crystal  case  theory  remark  quadrupole coupling C_Q of ¹⁷O [MHz]  field-gradient asymmetry η
low-density amorphous InGaZnO₄ (4.75 g/cm³)  O atom (bonded to 2 In, 1 Ga and 1 Zn; 2.69 Å from the defect) at an O vacancy holding two H (charge +2; as one H on metal and a hydroxyl; the missing O was bonded to 2 In, 1 Ga and 1 Zn; nearest metals Ga at 1.9 Å, In at 2.2 Å, In at 2.6 Å, Zn at 2.6 Å and Zn at 3.5 Å)  DFT (r2SCAN)  such values missed their lab check; a learned potential made the glass; the sign means little, as η is near 1  -3.23  0.93